Simulation summary

ωB97M-V//r²SCAN+rVV10 predicts that the reaction O-[C3H9Si]* + Ru(EtCp)2 → O-Ru(EtCp)* + [C3H9Si]EtCp (Ru(EtCp)2 = bis(ethylcyclopentadienyl)ruthenium) at a full inhibitor layer of (dimethylamino)trimethylsilane (bound by SiMe3(NMe2) + H* → SiC3H9* + C2H7N; 3.4 per nm²) on 2×1 reconstruction of Si(100) with one OH and one H coadsorbed on each dimer and OH at the same end of every dimer in a row (supercell area of 1.18 nm²) (remark: not checked against measurements; crowded by its periodic images; from a constrained structure, not a true saddle) has an E$_{TS}$ − E$_{IS}$, with the adsorbed state as initial state (IS) of 6.72 eV. ωB97M-V//r²SCAN+rVV10 predicts that the reaction O-HfBr3* + H2O + H2O → O-HfBr2(OH)* + HBr + H2O (co-reactant's ligand exchange; following O-H* + HfBr4 → O-HfBr3* + HBr; the grafted Hf is bonded to one O and one OH of the surface) on SiO$_2$(101) surface (α-cristobalite) bearing 4.9 OH/nm² as single silanols (surface supercell of 1.63 nm²) (remark: r2SCAN+rVV10 missed its lab check on barriers; a lower path may exist; the products lie above the transition state; the saddle covers only part of the step) has a surface reaction barrier from the adsorbed reactant, E$_{act}$ of 1.37 eV, an E$_{TS}$ relative to separated reactants of -0.42 eV and an overall barrier height, largest energy difference between any state and a later, higher one, counting desorption of 2.01 eV.